Q: What does HSE06-D3(BJ)//r2SCAN+rVV10 give for the etch step SF4(g) → F (on 3 Mo) + SF3 (near the surface, with no covalent bond to it) (SF4 breaking its S-F bond) on MoS2 monolayer missing one top S in every 16 (A_cell = 1.40 nm²) (remark: not checked against measurements; the path was followed in a higher electronic state)?
A: The activation barrier (from the adsorbed state) is 0.80 eV, the transition-state energy (relative to the separated reactants) is 0.42 eV and the overall barrier (largest rise from any state to a later one) is 0.80 eV.

Task: estimate the r2SCAN+rVV10 with HSE06 band edges result for interstitial Fe in 1T-HfS2 in P-3m1 (in the growth that favours it most, with chemical potentials relative to the elements of 0 eV for Fe) (remark: a lower state may be missing; not checked against measurements).
Answer: formation energy with Fermi level at valence band top (charge +3) -2.23 eV, formation energy with Fermi level at valence band top (charge +2) -2.14 eV, formation energy with Fermi level at valence band top (charge +1) -1.01 eV, formation energy with Fermi level at valence band top (charge 0) 0.36 eV and formation energy with Fermi level in mid gap -0.29 eV

Q: What does HSE06 on r2SCAN geometries give for the 12 In atoms in In-Ga-Zn oxide (amorphous, 1:4:1 metal atomic ratio) (pristine structure from quench run 5) (remark: such values missed their lab check, which had only other elements; a learned potential made the glass)?
A: The mean size of the quadrupole coupling C_Q of ¹¹⁵In (over all) is 238 MHz, the mean size of the quadrupole coupling C_Q of ¹¹⁵In (over the 7 bonded to 5 O) is 268 MHz and the mean size of the quadrupole coupling C_Q of ¹¹⁵In (over the 4 bonded to 6 O) is 197 MHz.

Q: What does DFT (PBEsol) give for the band of the symmetric C-H stretch of CH3 bonded to C (one mode per cell) at the reacting site before the step O-H* + O-ZnEt* → (O)2Zn* + C2H6 (earlier: ZnEt2 binds at O-H and loses Et as C2H6) on amorphous InGaZnO4 surface model (OH coverage = 6.9 nm⁻²) (1.2 nm² per periodic cell) (remark: not checked against measurements; one small patch, and a learned potential made the glass; rough, from few k-points)?
A: The infrared intensity (per cell, summed over both in-plane directions) is 44 km/mol.

Q: What does r2SCAN + Kubo-Greenwood on PBEsol geometries give for random substitution of aluminum by zinc in NiAl in Pm-3m (Al-site fraction 50%, overall site fraction 25.0/100, no phonons, direction-averaged)?
A: The residual resistivity is 5.6 μΩ cm and the residual resistivity per defect concentration is 0.22 μΩ cm per % of sites.

Task: estimate the r2SCAN on HSE06 geometries result for S on O's site in β-Ga2O3 in C2/m (charge +1, spin 1/2, on the O site with 3 Ga at a mean 1.91 Å, about C1 symmetry, nucleus: Ga with 5 O at 1.92 to 2.12 Å and 1 S at 2.32 Å, 2.32 Å from the atom with the most spin) (remark: this charge is never the stable one; the isotropic part lacks core polarization; in a test radical the isotropic part was over 25% off the all-electron value).
Answer: isotropic ⁶⁹Ga hyperfine coupling a -39.0 MHz and axial ⁶⁹Ga hyperfine coupling b (A∥ = a + 2b) -0.66 MHz

Q: What does CCSD(T)//ωB97X-D3(BJ) give for gaseous FeI(CO)3 (name: tricarbonyliodoiron) (remark: not checked against measurements; a ground state's spin is unsure; spin-contaminated)?
A: The adiabatic electron affinity is 2.81 eV.

Q: What does DFT (PBEsol) give for the band of the antisymmetric N-C stretch of CH3 bonded to N (3 modes per cell) at the reacting site after the step La-O-H* + Hf(NMe2)4 → La-O-Hf(NMe2)3* + HNMe2 (earlier: LaCp3 binds at O-H and loses Cp as CpH, then H2O replaces the grafted group's Cp with OH, releasing CpH (twice)) on α-cristobalite SiO2(101) with 4.9 single silanols per nm² (1.6 nm² cell) (remark: not checked against measurements; another conformer than in r2SCAN+rVV10; other bonds also changed, which the equation doesn't show; the product may have lower forms)?
A: The infrared intensity (per cell, field normal to the surface) is 50 km/mol.

Q: What does RPBE//r2SCAN+rVV10 give for the etch step *Pd + *Cl → PdCl(g) (the Pd is an adatom, and takes Cl from the terrace) on Pd(111) with 1.0 Cl/nm² on the terrace (1.05 nm² slab cell) (remark: not checked against measurements; its electronic state is in doubt; the open-shell product is less sure)?
A: The reaction energy (to the separated products) is 1.84 eV, the desorption energy of the gaseous product is 1.81 eV and the desorption energy of the gaseous product (from its lowest adsorbed form found) is 2.05 eV.

Q: What does r2SCAN on r2SCAN+rVV10 geometries give for a C atom (in C4H10Al; bonded to 2 H, C and Al; one of 2 alike) of the adsorbed product of the step O-H* + AlEt3 → O-AlEt2* + C2H6 on amorphous Ta2O5 with 4.7 OH per nm² (coverage 0.79 per nm²) (remark: one small patch, and a learned potential made the glass; the surface is metastable, as it has a lower form; the product may have lower forms)?
A: The Bader charge of C (ground state) is -0.58 e, the Bader charge of C (with the core hole, counting its charge) is -1.30 e and the adsorbate's gain of Bader electrons with the core hole (which overstates the charge transfer) is 0.10.

Task: estimate the r2SCAN meta-GGA result for Fe on Li's site in ferroelectric LiNbO3 in R3c.
Answer: distance from the Fe atom to its nearest neighbour, O (charge +1) 2.04 Å, displacement of the Fe atom from the lattice site (charge +1) 0.15 Å, distance from the Fe atom to its nearest neighbour, O (charge 0) 2.03 Å, displacement of the Fe atom from the lattice site (charge 0) 0.26 Å, distance from the Fe atom to its nearest neighbour, O (charge -1) 2.11 Å and displacement of the Fe atom from the lattice site (charge -1) 0.26 Å

Q: What does RPBE//r2SCAN+rVV10 give for the removal of one surface atom as NH3(g) on GaN(10-10), with one F on each top Ga and one H on each top N, after adsorbing 6.1 HF per nm² (0.99 nm² cell) (remark: not checked against measurements; a rebuilt layer, which a real surface needn't reach; an upper bound)?
A: The removal energy (at the easiest site found, with any ligands taken from the surface) is 0.67 eV.

Q: What does LC-ωPBE give for a gallium dangling bond back-bonded to three nitrogen atoms near the interface of SiO2 on polar Al0.25Ga0.75N faces (0.6 Å into the Al0.25Ga0.75N from interface 1, the metal face, (0001), of Al0.25Ga0.75N against SiO2, total charge 0, reaction: among the atoms of Ga• + H2O, a step that breaks Ga-O and O-H and forms Al-O, Ga-H, Ga-O and Ga-O) (remark: one path at one site in one model; a more direct path may be much lower; an end point may not be fully relaxed; may include a change elsewhere in the stack; more than one step, with one saddle converged; the reactants have a lower arrangement; no saddle lies above both ends; not checked against measurements)?
A: The forward barrier is 1.94 eV.

Q: What does HSE06 on r2SCAN geometries give for an In atom (bonded to 5 O at 2.05 to 2.32 Å) in amorphous indium-zinc oxide (1:3 In:Zn) (pristine structure from quench run 7) (remark: such values missed their lab check, which had only other elements; a learned potential made the glass)?
A: The quadrupole coupling C_Q of ¹¹⁵In is -210 MHz.

Q: What does optB88-vdW//rev-vdW-DF2 give for *HCHO → *HCO + *H on Ru(0001) predosed with oxygen to 11.8 atoms nm⁻² (slab cell with a surface area of 1.02 nm²) (remark: not checked against measurements)?
A: The reaction energy (each species adsorbed separately) is 0.04 eV.

Q: What does CCSD(T)//ωB97X-D3(BJ) give for the gas-phase dissociative electron attachment e⁻ + Te(NH2)(OtBu) → Te(NH2)⁻ + OtBu (remark: not checked against measurements)?
A: The thermochemical threshold energy at 0 K is 0.90 eV.

Task: estimate the HSE06 on r2SCAN geometries result for an O atom (bonded to 1 In, 2 Ga and 1 Zn at 1.93 to 2.16 Å) in amorphous In-Ga-Zn oxide (In:Ga:Zn = 3:2:1) (defect-free, quenched sample 8) (remark: such values missed their lab check; a learned potential made the glass).
Answer: quadrupole coupling C_Q of ¹⁷O 1.12 MHz

Task: estimate the HISS result for a threefold-coordinated Ga atom with one dangling bond and three N neighbours, near the interface between HfO2 and GaN(0001) (0.7 Å into the GaN from interface 1, the Ga face, (0001), of GaN against HfO2, total charge 0, reaction: Ga-H + H2O → Ga-OH + H2) (remark: one path at one site in one model; not checked against measurements).
Answer: forward barrier 1.47 eV, reverse barrier 1.49 eV and reaction energy (final less initial state) -0.02 eV

Q: What does rev-vdW-DF2 give for the reaction Ta((CH3)3CN)(HN(CH3)2)(N(CH3)2)2N* → Ta((CH3)3CN)(N(CH3)2)2N* + HN(CH3)2* on N-terminated ε-TaN(10-11) (remark: this method puts whole depositions too far uphill)?
A: The reaction energy (each species adsorbed separately) is -1.59 eV.

Task: estimate the r2SCAN on r2SCAN+rVV10 geometries result for an F atom (in F5Mo; bonded to Mo; F-Mo 1.81 Å; one of 3 alike) of reacted MoF6 (split into F5Mo (on Hf and O) and F (on Hf)) on monoclinic HfO2 with a fluorinated (001) face carrying bridging fluorine at an areal density of 7.6 nm⁻² (θ = 0.95 nm⁻²) (remark: one of several forms of this termination; the surface is metastable, as it has a lower form; other products may be lower; less sure, as electrons probably drifted into a level that the hole pulls down).
Answer: Bader charge of F (with the core hole, counting its charge) 0.06 e and adsorbate's gain of Bader electrons with the core hole (which overstates the charge transfer) 0.31

Q: What does DFT (PBEsol) give for a stepped Mo(110) surface with a single Pd adatom at a close-packed step?
A: The energy at the step's foot relative to the terrace is -0.424 eV.

Q: What does r2SCAN+rVV10//rev-vdW-DF2 give for the reaction Zr(C2H4)CpCl2* → ZrCpCl2* + C2H4* on Al-terminated D023-ZrAl3(110) (remark: the same calculation in rev-vdW-DF2 missed its lab check)?
A: The activation barrier from the adsorbed reactant is 0.09 eV.

Task: estimate the r2SCAN+rVV10 result for the etch step *SnBr2 + HBr(g) → *SnBr2-Br + H (on 1 O) (HBr splitting its H-Br bond; once the site has reacted with 2 HBr) on pristine (110) facet of rutile-phase SnO2 (A_cell = 1.29 nm²) (remark: a surface atom is also pulled from its site; other bonds change too; sensitive to the slab's thickness; the product isn't quite the equation's).
Answer: zero-point correction to the reaction energy (from the separated reactants to the product) 0.14 eV

Q: What does LAK on r2SCAN geometries give for Sc-doped InGaZnO4 (R3m, 6.25% of Zn sites, 7.7×10²⁰ cm⁻³) (crystalline, Ga and Zn in distinct layers, ordered neutral dopants, lattice constants fixed at pristine r2SCAN values, SOC neglected) (remark: the same calculation in HSE06 missed its lab check)?
A: The computed change in the band gap (undoped host with as many electrons in jellium) is 0.010 eV, the rise of the absorption edge (undoped host with as many electrons in jellium) is 0.990 eV, the optical effective mass (undoped host with as many electrons in jellium) is 0.393 m_e and the unscreened plasma energy (undoped host with as many electrons in jellium) is 1.64 eV.

Task: estimate the harmonic transition-state theory on RPBE//rev-vdW-DF2 result for the reaction CoH(PF3)4* → Co(PF3)4* + H* on Co/Si-terminated CoSi(100) precovered with 6.4 Cl per nm² (1.56 nm² cell) (remark: may be too fast, as any rise to the separated fragments isn't counted).
Answer: log10 of the reaction probability per collision from the gas (300 °C, if the layer doesn't block it) -28.6

Task: estimate the r2SCAN+rVV10 on rev-vdW-DF2 geometries result for an ordered monolayer of the phosphonic acid C12H11O3P (R-PO(OH)2 → RPO3H* + ½ H2, R = biphenyl-4-yl) on bare (111)-oriented aluminum surface (4.84 molecules per square nanometre, with 2 in the computational cell) (remark: this kind of calculation missed its lab check; such changes were mostly too negative; a thicker slab binds a little more weakly).
Answer: change in work function on coating -2.31 eV

Q: What does RPBE on rescaled r2SCAN geometries give for an isolated [110] wire in vacuum, 2.29 nm in diameter, of Ag in Fm-3m (69 atoms per unit cell) (remark: not checked against measurements)?
A: The excess energy over the bulk crystal (0 K) is 0.121 eV/atom and the excess energy per nominal surface area (0 K) is 0.61 J/m².

Q: What does RPBE//rev-vdW-DF2 give for Si3H8* → SiH3SiH2SiH2* + H* on Cl-precovered, Si-terminated NbSi2(10-12) (9.1 Cl/nm²) (slab cell with a surface area of 1.53 nm²) (remark: the surface itself rearranges; an adsorbed state may be short-lived; it may split as it lands; the layer has a lower arrangement that the search missed; the layer rearranges into a higher form than its reference, and a lower one may exist; the search may have missed a lower arrangement of the layer; may include a further rebuilding of the surface; the barrier may be far too high, as the top wasn't joined to the reactant; getting through the layer probably has a higher barrier; no saddle, as the path falls straight to the products; further bonds break past the saddle; the reactant is unbound in this method, so this means little)?
A: The energy of the proposed path's top above the adsorbed reactant is 1.56 eV.

Task: estimate the binary-encounter-Bethe (BEB) theory on G0W0 levels//ωB97X-D3(BJ) result for gaseous NbBr (name: niobium monobromide) (remark: not checked against measurements).
Answer: peak total electron-impact ionization cross section 11.9 Å² and electron energy at the peak of the ionization cross section 55 eV

Task: estimate the TASK result for a single oxygen vacancy near the interface between (100)-oriented orthorhombic HfO2 and the amorphous SiO2 beneath it (at a depth of 4.6 Å in amorphous SiO2 from interface 2, 2-fold coordinated by Si) (remark: one site in one model; one charge is only metastable; the same calculation in HSE06 missed its lab check).
Answer: transition level above valence band of orthorhombic HfO2 (+1/0) -0.26 eV

Q: What does DLPNO-CCSD(T)/CBS//B3LYP-D4 plus ωB97M-V/SMD solvation give for the aqueous Si-Si cleavage reaction between HF and the Si(SiH3)(OH)2-SiH3 cluster model of silicon (associative path, 1 extra explicit water, 1 M etchant) (remark: this method missed its lab check; the change with temperature is unreliable)?
A: The log10 of the Eyring rate per bond in s⁻¹ (80 °C, 1 mol/L of etchant) is -3.3.

Q: What does PBEsol on rescaled r2SCAN geometries give for Cl at an interstitial site (Cl(i)) in Ta2C in P-3m1 (Cl on the C site with the host atom pushed off it, p(HCl) = p(H2) = 1 bar, assuming no compound formation) (remark: not checked against measurements; the lowest interstitial has a host atom off its site, which may take a high barrier to reach; in the undisturbed crystal it would dissolve less, bind to vacancies more strongly and perhaps move faster)?
A: The log10 of the solubility in Cl atoms per host atom (100 °C) is -67.3, the log10 of the solubility in Cl atoms per host atom (400 °C) is -39.5 and the log10 of the solubility in Cl atoms per host atom (800 °C) is -26.5.